Simulation summary

Formula  Space group  Case  Theory  Remark  Conduction-band effective mass [m0]  experiment
SiBr3  R-3  -  PBEsol+D3  doubtful  1.19  -
C₁₀H₇P₃  P-1, #2  -  rVV10  doubtful  0.97  -
TiAgF6  P-1  -  r2SCAN meta-GGA  doubtful  1.66  -
InKF₃  R3, #146  -  DFT-LDA  -  0.72  -
low cristobalite (SiO₂)  -  -  WC  -  0.54  SiO2 (amorphous): electron mass 0.5 m_e (film, tunnelling effective mass, thermally grown thin oxide, Fowler-Nordheim tunnelling)
Mg₂Cd₅Te₇  R3m, #160  -  DFT-LDA  -  0.07  -
Lu₂YLa₃O₉  P3m1, #156  (10-10) in-plane biaxial strain of -3%, no out-of-plane cell relaxation  r2SCAN meta-GGA  -  1.85  -
C4H4O2  P-1  -  MN15-L  doubtful  2.20  -
Cd₂Zn₂SSeTe₂  Amm2, #38  biaxially strained by -0.8% in the (001) plane  DFT (PBEsol)  -  0.07  -
pyrochlore Sn₂Bi₂O₇  Fd-3m, #227  -  HLE16  doubtful  7.78  -
Cu₃Lu₃SeS₅  P31m, #157  -  DFT (PBEsol)  -  0.64  -
C₇H₄Br₂O  P2₁/m, #11  -  rVV10  -  4.16  -
BiRbSTe  R3m, #160  -  WC  -  0.16  -
VAgF₆  R-3, #148  -  r2SCAN meta-GGA  doubtful  3.26  -
Zn₂HgCdS₄  Ama2, #40  -  DFT (PBEsol)  -  0.11  -
AgCuSbO₃  Pc, #7  -  AM05  -  1.74  -